We ran r²SCAN on Hf2Ni2InBi [I-42d] and found that its shortest Hf–Ni distance is 2.62 Å, its shortest Ni–Bi distance is 2.66 Å and its shortest Ni–In distance is 2.66 Å.
We ran r²SCAN on HfZrAsP [P-6m2] and found that its shortest Hf–P distance is 2.56 Å, its shortest Zr–P distance is 2.59 Å, its shortest Hf–As distance is 2.76 Å and its shortest Zr–As distance is 2.79 Å.
We ran r2SCAN+rVV10 on C11H8N3NiS4 [P-1] and found that its shortest N–H distance is 1.03 Å, its shortest C–H distance is 1.08 Å, its shortest C–N distance is 1.16 Å, its minimum C–C interatomic distance is 1.37 Å, its shortest C–S distance is 1.69 Å and its shortest Ni–S distance is 2.13 Å.
We ran r²SCAN on RuIrB2 [P-6m2] and found that its shortest Ru–B distance is 2.18 Å and its shortest Ir–B distance is 2.20 Å.
We ran r2SCAN+rVV10 on K2PtCl6 [I4/m] and found that its shortest Pt–Cl distance is 2.33 Å and its shortest K–Cl distance is 3.32 Å.
We ran r²SCAN on LaY3Mn4Si4 [P4mm] and found that its shortest Mn–Si distance is 2.53 Å, its shortest Y–Si distance is 3.01 Å and its shortest La–Si distance is 3.07 Å.
We ran r2SCAN+rVV10 on Li2ScNpTe4 [P2/m] and found that its shortest Li–Te distance is 2.95 Å, its shortest Sc–Te distance is 2.96 Å and its shortest Np–Te distance is 3.11 Å.
We ran r²SCAN on LiTi2(AsO4)3 [R-3c] and found that its shortest As–O distance is 1.68 Å, its shortest Ti–O distance is 1.89 Å and its shortest Li–O distance is 2.20 Å.
When VFeGe [C2/m] is calculated with r²SCAN, the shortest Fe–Ge distance is 2.41 Å, the shortest V–Fe distance is 2.53 Å and the minimum V–V interatomic distance is 2.62 Å.
When RbCuTiSe2S [Cmcm] is calculated with r²SCAN, the shortest Cu–S distance is 2.27 Å, the shortest Cu–Se distance is 2.36 Å, the shortest Ti–S distance is 2.56 Å and the shortest Rb–S distance is 3.38 Å.
When C13H12HgN8 [P-1] is calculated with r2SCAN+rVV10, the shortest C–H distance is 1.08 Å, the minimum N–N interatomic distance is 1.15 Å, the shortest C–N distance is 1.28 Å, the minimum C–C interatomic distance is 1.38 Å and the shortest Hg–N distance is 2.16 Å.
We ran r²SCAN on ZnBeSi2O6 [Ibam] and found that its shortest Si–O distance is 1.62 Å, its shortest Be–O distance is 1.63 Å and its shortest Zn–O distance is 1.96 Å.
When RbCuSbCl5 [C2/c] is calculated with r2SCAN+rVV10, the shortest Cu–Cl distance is 2.28 Å, the shortest Sb–Cl distance is 2.63 Å and the shortest Rb–Cl distance is 3.21 Å.
When Rb2Mg2BiSb [P4mm] is calculated with r2SCAN+rVV10, the shortest Mg–Sb distance is 2.93 Å, the shortest Mg–Bi distance is 2.98 Å, the shortest Rb–Bi distance is 3.73 Å and the shortest Rb–Sb distance is 3.73 Å.
We ran r2SCAN+U+rVV10 on HgVCl2 [P-3m1] and found that its shortest V–Cl distance is 2.48 Å and its minimum Hg–Hg interatomic distance is 3.54 Å.
We ran r²SCAN on Ca3LaSn2 [Pmc21] and found that its shortest Ca–Sn distance is 3.18 Å and its shortest La–Sn distance is 3.36 Å.
When ordered Cs0.5Rb0.5PbAs [P3m1] is calculated with r2SCAN+rVV10, the shortest Pb–As distance is 2.83 Å, the shortest Rb–As distance is 3.36 Å and the shortest Cs–As distance is 3.48 Å.
When BiPd2Se3 [P-3m1] is calculated with r²SCAN, the shortest Pd–Se distance is 2.50 Å and the shortest Bi–Pd distance is 2.93 Å.
When CaLaY2Ru [P4/mmm] is calculated with r²SCAN, the shortest La–Ru distance is 2.76 Å, the shortest Y–Ru distance is 2.76 Å and the shortest Ca–La distance is 3.90 Å.
When Y8CoIn3 [P63mc] is calculated with r²SCAN, the shortest Y–Co distance is 2.74 Å and the shortest Y–In distance is 3.08 Å.
We ran r2SCAN+rVV10 on Rb2Sb4S7 [P-1] and found that its shortest Sb–S distance is 2.43 Å and its shortest Rb–S distance is 3.21 Å.
We ran r²SCAN on Ti2NbTe [P4/mmm] and found that its minimum Ti–Ti interatomic distance is 2.85 Å, its shortest Ti–Nb distance is 2.87 Å and its shortest Ti–Te distance is 2.92 Å.
When Cs3ScNp2S6 [C2/m] is calculated with r2SCAN+rVV10, the shortest Sc–S distance is 2.65 Å, the shortest Np–S distance is 2.82 Å and the shortest Cs–S distance is 3.43 Å.
We ran r²SCAN on K2AmP4O12 [I-4] and found that its shortest P–O distance is 1.48 Å, its shortest Am–O distance is 2.52 Å and its shortest K–O distance is 2.78 Å.
When NaZnInF4 [P21/m] is calculated with r²SCAN, the shortest Zn–F distance is 1.90 Å, the shortest In–F distance is 2.02 Å and the shortest Na–F distance is 2.22 Å.
We ran r2SCAN+rVV10 on BaAu2SnSe4 [C2221] and found that its shortest Au–Se distance is 2.44 Å, its shortest Sn–Se distance is 2.57 Å and its shortest Ba–Se distance is 3.37 Å.
When RaY2F8 [C2/m] is calculated with r²SCAN, the shortest Y–F distance is 2.25 Å and the shortest Ra–F distance is 2.81 Å.
When Sr2CuSi3 [Fmmm] is calculated with r²SCAN, the shortest Cu–Si distance is 2.34 Å and the shortest Sr–Si distance is 3.30 Å.
We ran r2SCAN+rVV10 on Cs2CoCrSe4 [Fddd] and found that its shortest Cr–Se distance is 2.33 Å, its shortest Co–Se distance is 2.36 Å and its shortest Cs–Se distance is 3.66 Å.
When BaCaInN [Cmcm] is calculated with r2SCAN+rVV10, the shortest Ca–N distance is 2.41 Å, the shortest Ba–N distance is 2.68 Å and the minimum In–In interatomic distance is 2.90 Å.
We ran r²SCAN on Sc2Rh3Zn2 [C2/m] and found that its shortest Rh–Zn distance is 2.55 Å and its shortest Sc–Rh distance is 2.67 Å.
We ran r2SCAN+rVV10 on Tl3TbBi2Te6 [C2/m] and found that its shortest Tb–Te distance is 3.10 Å, its shortest Bi–Te distance is 3.14 Å and its shortest Tl–Te distance is 3.39 Å.